Calculated properties

CuMo (space group P4/mmm, tetragonal), vanadium incorporated on the molybdenum sublattice, sublattice concentration 1/16
functional: r²SCAN
unit cell dimension a: 2.552 Å
unit-cell parameter c: 4.137 Å
⟨dNN⟩ (dopant site, 12-fold coordination): 2.664 Å
volume change per atom: -0.595 %

Cu5Pd6Ge (space group Cmmm, orthorhombic)
functional: PET-OMAD-S (machine-learned potential)
formation energy per atom: -0.25 eV/atom

Y3ZrAs4 (space group Cmmm), Sb substituting for As (next to 4 Y and 2 Zr), 1 in 16
functional: r²SCAN+SOC
remark: doubtful: it includes the strain energy of another functional's geometry
energy of substitution: 1.16 eV

MgCa5 (110) (space group P4/mmm, tetragonal), film thickness 8.4 Å
functional: r²SCAN
DOS near EF (about ±0.2 eV): 1.056 states/eV per atom

cubic BAs, iron incorporated on the boron sublattice (Fe_B), sublattice concentration 1/27
functional: r²SCAN+rVV10
calculated HOMO-LUMO gap: 0.000 eV

Ga4PtIr3Sr2 (space group P-4m2, tetragonal), silicon incorporated on the gallium sublattice (Si_Ga) (site 1 of 3), sublattice concentration 1/16
functional: GGA-PBEsol
energy of substitution: -0.61 eV

Zn2Pb3S5 (010) (space group C2/m, monoclinic), film thickness 4.1 Å
functional: r²SCAN
γ_surf: 0.22 J m-2

ZnNiBe6 (11-20) (space group R-3m, rhombohedral), film thickness 5.5 Å
functional: HSE12
DOS near EF (about ±0.2 eV): 0.259 states/eV per atom

Mg2SiO4 (space group Cmc21, orthorhombic), selenium incorporated on the magnesium sublattice (Se_Mg) (6-fold site), sublattice concentration 1/20
functional: AM05
remark: doubtful: it includes the strain energy of another functional's geometry
energy of substitution: 7.70 eV

Sc3MnC3 (space group Cmcm)
functional: GGA-PBEsol
remark: without LO-TO splitting
top zone-centre optical mode: 816 1/cm

Fe4ZrHf3 (110) (space group P4/mmm, tetragonal), film thickness 11.0 Å
functional: HSE06
remark: doubtful: it includes the strain energy of another functional's geometry
γ_surf: 2.89 J m-2

TiSc4As5 (space group I4/m, tetragonal)
functional: PET-OMat-S (machine-learned potential)
GH: 52.80 GPa
Young's modulus (Voigt–Reuss–Hill average): 132.5 GPa
C11: 190.3 GPa
C12: 49.24 GPa
C13: 30.68 GPa
C33: 208.1 GPa

rosiaite-type MnSb2O6, neutral interstitial manganese (Mn_i), supercell of 27 atoms
functional: AM05
total spin moment per cell: 20 Bohr magnetons
maximum local spin moment: 3.906 Bohr magnetons

Eu2PI (space group R-3m, rhombohedral), neutral iodine monovacancy (V_I), supercell of 28 atoms
functional: HSE06
total spin moment per cell: 99 Bohr magnetons
maximum local spin moment: 6.934 Bohr magnetons

ZnCdMg2Se4 (space group P3m1, trigonal), antimony incorporated on the cadmium sublattice (Sb_Cd), sublattice concentration 1/4
functional: GGA-PBEsol
remark: doubtful: the moment doesn't fit the electron count, so bands are partly filled on this k-mesh
total spin moment per cell: 0.556 Bohr magnetons
maximum local spin moment: 0.174 Bohr magnetons

InCu2Pd3 (010) (space group Cmmm, orthorhombic), film thickness 6.2 Å
functional: HSE06
DOS near EF (about ±0.2 eV): 0.211 states/eV per atom